At the optB86b-vdW on r2SCAN geometries level, vacancy-mediated Os diffusion in Au (Fm$\bar{3}$m) (substitutional on the Au site, paired with V_Au) (remark: not checked against measurements; a moment differs between the k-meshes) shows a migration barrier in all three dimensions of 1.65 eV and a binding energy of the solute–vacancy pair (positive values mean binding) of 0.03 eV.